DFT results

At the r²SCAN level, a RhSiTe(010) slab (P2$_1$/c) (Si-terminated, with Te beneath) shows an energy of filled surface states above the top of the valence band of 0.26 eV, an onset of empty surface states below the bulk CB edge of 0.15 eV and an average surface stress (f$_{xx}$ + f$_{yy}$)/2 (positive in tension) of -0.2 N/m.
At the r²SCAN level, a F$_6$IrZn(10$\bar{1}$1) slab (R$\bar{3}$) (terminated by a half layer of Zn, with F beneath) shows an energy of filled surface states above the top of the valence band of 0.30 eV and an average surface stress (f$_{xx}$ + f$_{yy}$)/2 (positive in tension) of -0.9 N/m.
According to r²SCAN, a GaO(100) slab (P4$_1$2$_1$2) (GaO-terminated, with Ga beneath) has an energy of filled surface states above the top of the valence band of 0.83 eV, an onset of empty surface states below the bulk CB edge of 0.37 eV and an average surface stress (f$_{xx}$ + f$_{yy}$)/2 (positive in tension) of 1.3 N/m.
According to r²SCAN, a S$_5$SnSr$_2$(041) slab (P2$_1$2$_1$2) (terminated by 2 S (out of SnS$_5$), with Sr$_4$S$_3$, 2 S, SnS$_3$ (out of SnS$_5$) and Sn beneath) has an energy of filled surface states above the top of the valence band of 0.96 eV and an average surface stress (f$_{xx}$ + f$_{yy}$)/2 (positive in tension) of 0.5 N/m.
According to r²SCAN, the (100) surface of La2(HPO3)3·H2O (C2/c) (ending in HO over H) has an energy of filled surface states above the top of the valence band of 0.27 eV and an average surface stress (f$_{xx}$ + f$_{yy}$)/2 (positive in tension) of 0.4 N/m.
According to r²SCAN, a chalcopyrite CuFeS$_2$(101) slab (terminated by a half layer of S, with Fe, S and Cu beneath) has an energy of filled surface states above the top of the valence band of 0.12 eV and an average surface stress (f$_{xx}$ + f$_{yy}$)/2 (positive in tension) of -0.2 N/m.
According to r²SCAN, the (110) surface of BaAlF5 (P212121) (ending in half a plane of F over F) has an energy of filled surface states above the top of the valence band of 0.53 eV, an onset of empty surface states below the bulk CB edge of 0.33 eV and an average surface stress (f$_{xx}$ + f$_{yy}$)/2 (positive in tension) of 0.4 N/m.
According to r²SCAN, the (100) surface of LaSi3N5 (P212121) (ending in La (out of La2Si6) over N (out of 3 N), N, 2 N (out of 3 N), N, LaSi6 (out of La2Si6) and N) has an energy of filled surface states above the top of the valence band of 0.22 eV, an onset of empty surface states below the bulk CB edge of 0.76 eV and an average surface stress (f$_{xx}$ + f$_{yy}$)/2 (positive in tension) of 0.7 N/m.
At the r²SCAN level, a C$_6$Cs$_2$N$_9$Na(21$\bar{3}$0) slab (P6$_3$/m) (terminated by 0.5 N (out of NaN), with C, 2 N (out of CN$_2$), C, a half layer of N, Cs, C (out of CN$_2$), N, NaN$_{0.5}$ (out of NaN) and N beneath) shows an energy of filled surface states above the top of the valence band of 0.77 eV and an average surface stress (f$_{xx}$ + f$_{yy}$)/2 (positive in tension) of -0.1 N/m.
According to r²SCAN, a HNa(210) slab (Fm$\bar{3}$m) (terminated by a half layer of HNa, with HNa beneath) has an energy of filled surface states above the top of the valence band of 0.11 eV and an average surface stress (f$_{xx}$ + f$_{yy}$)/2 (positive in tension) of 0.3 N/m.
According to r2SCAN+rVV10, a NiPS$_3$(11$\bar{2}$) slab (C2/m) (S-terminated, with S, Ni, P and S beneath) has an energy of filled surface states above the top of the valence band of 0.13 eV, an onset of empty surface states below the bulk CB edge of 0.47 eV and an average surface stress (f$_{xx}$ + f$_{yy}$)/2 (positive in tension) of -0.1 N/m.
At the r2SCAN+U level, a rutile-type F$_2$Mn(110) slab (F-terminated, with Mn$_2$F$_2$ beneath) shows an energy of filled surface states above the top of the valence band of 0.92 eV, an onset of empty surface states below the bulk CB edge of 0.13 eV and an average surface stress (f$_{xx}$ + f$_{yy}$)/2 (positive in tension) of 0.3 N/m.
According to r²SCAN, a pyrite-type P$_2$Pt(100) slab (P-terminated, with Pt beneath) has an energy of filled surface states above the top of the valence band of 0.36 eV, an onset of empty surface states below the bulk CB edge of 0.77 eV and an average surface stress (f$_{xx}$ + f$_{yy}$)/2 (positive in tension) of -0.7 N/m.
At the r²SCAN level, the (100) face of grossite (Al$_4$CaO$_7$) (terminated by a half layer of CaO, with AlO$_2$ beneath) shows an energy of filled surface states above the top of the valence band of 0.72 eV, an onset of empty surface states below the bulk CB edge of 0.29 eV and an average surface stress (f$_{xx}$ + f$_{yy}$)/2 (positive in tension) of -0.7 N/m.
At the r²SCAN level, the (110) surface of CaTiGeO5 (C2/c) (ending in O over CaGeO) shows an energy of filled surface states above the top of the valence band of 0.71 eV and an average surface stress (f$_{xx}$ + f$_{yy}$)/2 (positive in tension) of 1.7 N/m.
According to r²SCAN, a sodalite-type Al$_3$BrGe$_3$Li$_4$O$_{12}$(110) slab (terminated by a half layer of AlGe, with 2 O beneath) has an energy of filled surface states above the top of the valence band of 0.76 eV and an average surface stress (f$_{xx}$ + f$_{yy}$)/2 (positive in tension) of 0.5 N/m.
According to r²SCAN, an AgC$_2$O$_6$Y(11$\bar{1}$) slab (C2/c) (YCO$_2$-terminated, with O beneath) has an energy of filled surface states above the top of the valence band of 0.25 eV and an average surface stress (f$_{xx}$ + f$_{yy}$)/2 (positive in tension) of 2.0 N/m.
At the r²SCAN level, a CaO$_6$SiTe(11$\bar{2}$0) slab (P312) (O-terminated, with O and O beneath) shows an energy of filled surface states above the top of the valence band of 1.19 eV, an onset of empty surface states below the bulk CB edge of 0.91 eV and an average surface stress (f$_{xx}$ + f$_{yy}$)/2 (positive in tension) of 1.1 N/m.
According to r²SCAN, an olivine-type GeHoNaO$_4$(110) slab (terminated by 2 O, with GeO$_2$ beneath) (remark: 4f levels left out) has an energy of filled surface states above the top of the valence band of 1.66 eV, an onset of empty surface states below the bulk CB edge of 0.59 eV and an average surface stress (f$_{xx}$ + f$_{yy}$)/2 (positive in tension) of -0.5 N/m.
According to r2SCAN+rVV10, a (10-1)-oriented surface of C5H6O6U (P2_1/c) (top layer a half layer of O, then H (out of HCO2), O (out of UH2C3O2), a half layer of H, UH2C3O (out of UH2C3O2), CO, CO2 (out of HCO2), H, a half layer of O and H) has an energy of filled surface states above the top of the valence band of 1.14 eV and an average surface stress (f$_{xx}$ + f$_{yy}$)/2 (positive in tension) of 0.0 N/m.
According to r²SCAN, a B$_2$CuO$_6$Sr$_2$(001) slab (P2$_1$/c) (terminated by a half layer of Cu, with O beneath) has an energy of filled surface states above the top of the valence band of 0.22 eV, an onset of empty surface states below the bulk CB edge of 0.94 eV and an average surface stress (f$_{xx}$ + f$_{yy}$)/2 (positive in tension) of 0.6 N/m.
At the r2SCAN+U level, an O$_4$WY(131) slab (Cmmm) (O-terminated, with YWO$_2$ beneath) shows an energy of filled surface states above the top of the valence band of 0.73 eV and an average surface stress (f$_{xx}$ + f$_{yy}$)/2 (positive in tension) of 1.6 N/m.
According to r2SCAN+U, a CuFeO$_6$Y$_2$(10$\bar{1}$) slab (P2$_1$/c) (terminated by 2 O, with O beneath) has an energy of filled surface states above the top of the valence band of 0.24 eV, an onset of empty surface states below the bulk CB edge of 0.10 eV and an average surface stress (f$_{xx}$ + f$_{yy}$)/2 (positive in tension) of 2.6 N/m.
According to r²SCAN, a rhombohedral AlLaO$_3$(10$\bar{1}$4) slab (O-terminated, with LaAlO beneath) has an energy of filled surface states above the top of the valence band of 0.28 eV and an average surface stress (f$_{xx}$ + f$_{yy}$)/2 (positive in tension) of 1.5 N/m.